the reaction Ru(C2H5)Cp(CO)2* + O* → Ru(C2H5)Cp(CO)* + CO2* on Ru(0001) precovered with 5.0 O per nm², 1.59 nm² cell by harmonic transition-state theory on RPBE//rev-vdW-DF2 (remark: the barrier may be too low, as DFT didn't follow the whole path; DFT didn't follow the whole path; may be too fast, as any rise to the separated fragments isn't counted) -> log10 of the forward rate coefficient in s⁻¹ per surface site at 300 °C, for unit coverages of the reactants -1.1, log10 of the forward rate coefficient in s⁻¹ per surface site at 400 °C, for unit coverages of the reactants 0.9
CH2NH2* → CHNH2* + H* on the Ni/Si-terminated NiSi(010) surface (lattice parameters b < a < c) by harmonic transition-state theory on RPBE//rev-vdW-DF2 -> decadic logarithm of the forward rate coefficient in s⁻¹ at 200 °C 1.6, decadic logarithm of the forward rate coefficient in s⁻¹ at 300 °C 3.8, decadic logarithm of the forward rate coefficient in s⁻¹ at 400 °C 5.4, lg(k_rev/s⁻¹) at 300 °C, site-normalised, unit coverages 5.9
surface reaction CHCCCHCO_ads → CHCCCHC_ads + O_ads on single-crystal Ir(100) by harmonic transition-state theory on rev-vdW-DF2 (remark: this method missed its lab check on barriers) -> decadic logarithm of the forward rate coefficient in s⁻¹ at 200 °C 2.4, decadic logarithm of the forward rate coefficient in s⁻¹ at 300 °C 4.1, decadic logarithm of the forward rate coefficient in s⁻¹ at 400 °C 5.3, lg(k_rev/s⁻¹) at 300 °C, site-normalised, unit coverages 7.3
reaction ZrCl* + H* → Zr* + HCl* on Al-terminated D023-ZrAl3(110) by harmonic transition-state theory on r²SCAN+rVV10//rev-vdW-DF2 (remark: the same calculation in rev-vdW-DF2 missed its lab check on barriers; a lower minimum lies just before the saddle; no saddle was found on the path) -> log10 of the forward rate coefficient in s⁻¹ per surface site at 200 °C, for unit coverages of the reactants -15.4, log10 of the forward rate coefficient in s⁻¹ per surface site at 300 °C, for unit coverages of the reactants -10.1, log10 of the forward rate coefficient in s⁻¹ per surface site at 400 °C, for unit coverages of the reactants -6.4
the reaction SiH3Cl* → SiH3* + Cl* on Si-terminated CoSi2(111) precovered with 1.3 iPr-amd per nm², 1.49 nm² cell, iPr-amd: N,N'-diisopropylacetamidinate by harmonic transition-state theory on r²SCAN+rVV10//rev-vdW-DF2 (remark: the same calculation in rev-vdW-DF2 missed its lab check on clean surfaces' barriers) -> decadic logarithm of the forward rate coefficient in s⁻¹ at 200 °C 3.9, decadic logarithm of the forward rate coefficient in s⁻¹ at 300 °C 5.3, decadic logarithm of the forward rate coefficient in s⁻¹ at 400 °C 6.3, lg(k_rev/s⁻¹) at 300 °C, site-normalised, unit coverages -2.4, log10 of the reactive sticking coefficient at 300 °C, neglecting site blocking by the layer -7.1
bond-breaking step HCHO* → CH2* + oxygen adatom on molybdenum (110) with a preadsorbed CO density of 12.5 nm⁻², 1.12 nm² cell by harmonic transition-state theory on rev-vdW-DF2 (remark: this method missed its lab check on clean surfaces' barriers) -> decadic logarithm of the forward rate coefficient in s⁻¹ at 200 °C 4.2, decadic logarithm of the forward rate coefficient in s⁻¹ at 300 °C 5.9, decadic logarithm of the forward rate coefficient in s⁻¹ at 400 °C 7.0, lg(k_rev/s⁻¹) at 300 °C, site-normalised, unit coverages -6.5
reaction Ti(CH3)2Cp2* → Ti(CH3)2(Cp)* + (Cp)* on Si-terminated C54-TiSi2(111) precovered with 3.9 N(CH3)2 per nm², 1.82 nm² cell by harmonic transition-state theory on optB88-vdW//rev-vdW-DF2 (remark: the same calculation in rev-vdW-DF2 missed its lab check on clean surfaces' barriers; the search may have missed a lower arrangement of the layer; a lower path may have been missed; only an estimate, as no saddle converged; may be too fast, as any rise to the separated fragments isn't counted) -> decadic logarithm of the forward rate coefficient in s⁻¹ at 200 °C -14.7, decadic logarithm of the forward rate coefficient in s⁻¹ at 300 °C -9.3, decadic logarithm of the forward rate coefficient in s⁻¹ at 400 °C -5.5, log10 of the reactive sticking coefficient at 300 °C, neglecting site blocking by the layer -20.4
reaction Al(CH3CH(CH2)CH3)2(Me-amd)* → Al(CH3CH(CH2)CH3)2* + Me-amd* on Al/Cu-terminated θ-CuAl2(101), Me-amd: N,N'-dimethylacetamidinate by harmonic transition-state theory on optB88-vdW//rev-vdW-DF2 (remark: the same calculation in rev-vdW-DF2 missed its lab check on barriers) -> decadic logarithm of the forward rate coefficient in s⁻¹ at 200 °C 10.9, decadic logarithm of the forward rate coefficient in s⁻¹ at 300 °C 11.4, decadic logarithm of the forward rate coefficient in s⁻¹ at 400 °C 11.7, lg(k_rev/s⁻¹) at 300 °C, site-normalised, unit coverages 10.9, log10 of the reaction probability per incident gas molecule at 300 °C 0.0
the reaction Ti(cyclo[CCHCHCHCHCH])(C6H6)* → Ti(C6H6)* + cyclo[CCHCHCHCHCH]* on Si/Ti-terminated Ti5Si3(0001) by harmonic transition-state theory on rev-vdW-DF2 (remark: this method missed its lab check on barriers; the program warned about an electronic state; a much lower path may exist) -> decadic logarithm of the forward rate coefficient in s⁻¹ at 200 °C -3.6, decadic logarithm of the forward rate coefficient in s⁻¹ at 300 °C -0.7, decadic logarithm of the forward rate coefficient in s⁻¹ at 400 °C 1.4, lg(k_rev/s⁻¹) at 300 °C, site-normalised, unit coverages 1.7
Ta(CH3OH)(CH3O)4(NH)(ads) → Ta(CH3O)4(NH)(ads) + CH3OH(ads) on ε-TaN(10-11) (N termination) by harmonic transition-state theory on rev-vdW-DF2 (remark: this method missed its lab check on barriers; an earlier saddle may be higher; no saddle was found on the path) -> decadic logarithm of the forward rate coefficient in s⁻¹ at 200 °C 13.0, decadic logarithm of the forward rate coefficient in s⁻¹ at 300 °C 13.1, decadic logarithm of the forward rate coefficient in s⁻¹ at 400 °C 13.1, lg(k_rev/s⁻¹) at 300 °C, site-normalised, unit coverages 0.0
cleavage of HCHO* into CH2* and O* on the (111) face of rhodium predosed with 2.5 Me-amd per square nanometre, 1.57 nm² cell, Me-amd: N,N'-dimethylacetamidinate by harmonic transition-state theory on r²SCAN+rVV10//rev-vdW-DF2 (remark: the same calculation in rev-vdW-DF2 missed its lab check on clean surfaces' barriers; the slab's lower magnetic state isn't used) -> decadic logarithm of the forward rate coefficient in s⁻¹ at 200 °C 0.9, decadic logarithm of the forward rate coefficient in s⁻¹ at 300 °C 3.1, decadic logarithm of the forward rate coefficient in s⁻¹ at 400 °C 4.6, lg(k_rev/s⁻¹) at 300 °C, site-normalised, unit coverages -0.5
adsorbed AlH(CH3)I splitting into adsorbed AlHI and CH3 on the η2-CuAl(001) slab (Al/Cu-terminated, axes b < c < a) by harmonic transition-state theory on optB88-vdW//rev-vdW-DF2 (remark: the same calculation in rev-vdW-DF2 missed its lab check on barriers) -> decadic logarithm of the forward rate coefficient in s⁻¹ at 200 °C 4.6, decadic logarithm of the forward rate coefficient in s⁻¹ at 300 °C 6.0, decadic logarithm of the forward rate coefficient in s⁻¹ at 400 °C 6.9, lg(k_rev/s⁻¹) at 300 °C, site-normalised, unit coverages 6.9, log10 of the reaction probability per incident gas molecule at 300 °C 0.0